Simulation summary

HfGeTe (P4/nmm) / GGA-PBEsol / calculated band gap E_g 0.00 eV
3C-SiC (F-43m) / HSE06 hybrid DFT / calculated widest band gap in the vicinity of the Fermi level 2.255 eV / calculated energy of the lowest unoccupied state relative to the highest occupied state 2.255 eV; vs expt.: band gap 2.2 eV (3C, bulk)
Zr2PtNi (Pmn21) / SevenNet-l3i5 (machine-learned potential) / heat of formation -0.76 eV/atom
CoIn6 (P4/mmm), point defect Ga_{In} (site 1 of 3), 1 out of 24 / r²SCAN+SOC / DOS near E_F (about ±0.4 eV) 0.565 states/eV per atom
Sc2Cu2Bi (P4/mbm), (101) surface, film thickness 6.7 Å / MACE-MPA-0 (machine-learned potential) / γ_surf 1.02 J/m²
Mn2Ge (P-62m), (10-10) surface, film thickness 16.7 Å / r2SCAN meta-GGA / DOS near E_F (about ±0.2 eV) 0.514 states/eV per atom / spin polarisation in the vicinity of the Fermi level -42.14 % / maximum site-projected spin moment 3.848 Bohr magnetons
Hf2Ti2N3 (P-1), neutral Ti interstitial, 35-atom cell, from the pure elements / GGA-PBEsol / formation energy E_f 5.81 eV
Hf4S4SeTe3 (P1), Sb substituting for Te (site 3 of 3), 1 in 6 / r²SCAN+D3(BJ) / unit-cell parameter a 3.732 Å / unit-cell parameter b 6.463 Å / c-axis lattice parameter 13.28 Å / mean dopant-site bond length (CN = 3) 2.945 Å / ΔV/V (per-atom volumes) -0.616 %
A15 V3Ge (Pm-3n) / r2SCAN meta-GGA / unit-cell parameter a 4.736 Å; vs expt.: a = 4.759 Å (β-W type)
beta-HgS (F-43m), Pt substituting for Hg, 1 in 16 / OFR2 (remark: doubtful: the moment doesn't fit the electron count, so bands are partly filled on this k-mesh) / total spin moment per cell 0.962 Bohr magnetons / maximum site-projected spin moment 0.392 Bohr magnetons
ordered Hf0.5Zr0.5NbSi (I4mm), point defect Ge_{Si} (next to 4 Hf, 4 Nb and 1 Zr), 1 out of 10 / GGA-PBEsol / energy of substitution 0.15 eV
WSi7GeC7 (Cm), intermediate pair / GGA-PBEsol (remark: doubtful: the cells may differ in a second way, such as a distortion that only some of them made, so their differences needn't come from the stated change) / E(pair) − E(isolated defects) -1.351 eV
L12 Ni3Ge (Pm-3m), point defect Si_{Ge}, 1 out of 8 / SOGGA / DOS near E_F (about ±0.4 eV) 0.676 states/eV per atom
AgIn5Te8 (P-42m), point defect Se_{Te} (next to 1 Ag and 2 In), 1 out of 16 / r2SCAN meta-GGA / unit-cell parameter a 6.256 Å / c-axis lattice parameter 12.73 Å / mean dopant-site bond length (CN = 3) 2.635 Å / ΔV/V (per-atom volumes) -1.200 %
LiNbO3-type ZnTiO3 (R3c), Mn substituting for Zn, 12.5% Mn / GGA-PBEsol (remark: doubtful) / calculated widest band gap in the vicinity of the Fermi level 1.186 eV; vs expt.: undoped ZnTiO3 (R-3): band gap 3.1 eV
Mo2Ir3Co3 (Pm), neutral point defect Co_{Ir} (site 1 of 3), cell size N_atoms = 32 / GGA-PBEsol / DOS near E_F (about ±0.4 eV) 0.841 states/eV per atom / spin polarisation in the vicinity of the Fermi level 3.07 % / total spin moment per cell 5.037 Bohr magnetons / maximum site-projected spin moment 0.723 Bohr magnetons
Hf2Zr2WC5 (R3m) / r²SCAN+SOC / DOS near E_F (about ±0.4 eV) 0.206 states/eV per atom
Pd2SbTe3 (P-3), point defect Bi_{Sb}, 1 out of 6 / r2SCAN meta-GGA / DOS near E_F (about ±0.4 eV) 0.450 states/eV per atom
LaScAgGa, (110) slab, ~13 Å thick, outermost Ga replaced by Al / r2SCAN meta-GGA / workfunction 3.15 eV
ordered Mg0.5Zn0.5Pt3 (Fm-3m) / GGA-PBEsol / bulk modulus 229 GPa
TaMoCN (P3m1) / GGA-PBEsol / DOS near E_F (about ±0.4 eV) 0.317 states/eV per atom
PuGe3 (Pm-3m) / HISS (remark: not the ground state) / net magnetic moment μ 1.26 μB/atom
In2Au2Sn (P21/m), (010) surface, film thickness 7.1 Å / HISS+SOC / workfunction 4.51 eV
perovskite BaSnO3, point defect S_{O}, 8.33% S-doped / HSE06 hybrid DFT / mean dopant-site bond length (CN = 2) 2.369 Å / ΔV/V (per-atom volumes) 6.508 %
LiCa2NSe (P4/mmm), neutral point defect Li_{Ca}, cell size N_atoms = 40 / r2SCAN meta-GGA (remark: doubtful: the moment doesn't fit the electron count, so bands are partly filled on this k-mesh) / total spin moment per cell 0.505 Bohr magnetons / maximum site-projected spin moment 0.096 Bohr magnetons
Sb4SeTe5 (Cm), neutral Te vacancy (site 2 of 5), 30-atom cell, from the pure elements / SOGGA (remark: doubtful: it includes the strain energy of another functional's geometry) / formation energy E_f 1.64 eV
BaNb2O6 (Pbam) / r2SCAN meta-GGA / effective mass of electrons 1.01 mₑ
Ga5AlP2Sb4 (P1) / SCAN / calculated widest band gap in the vicinity of the Fermi level 0.682 eV / calculated energy of the lowest unoccupied state relative to the highest occupied state 0.682 eV
Ag5Al3 (R3m), point defect Cd_{Ag} (site 4 of 5), 1 out of 20 / MS1 (remark: doubtful: it includes the strain energy of another functional's geometry) / energy of substitution 0.09 eV
Pt3TeS2Se3 (Cm) / HSE06+D3(BJ) (remark: doubtful: it includes the strain energy of another functional's geometry) / heat of formation -0.45 eV/atom
chalcopyrite MgSiP2, point defect Ag_{Mg}, 1 out of 10 / r2SCAN meta-GGA / energy of substitution 2.27 eV
Mg5CdHg2Se8 (Cm) / HSE06 hybrid DFT / orientationally averaged effective hole mass (harmonic average) 0.340 mₑ / energy relative to the composition-weighted average of Cd3HgSe4 and Mg3HgSe4 in their R3m forms 0.291 meV per atom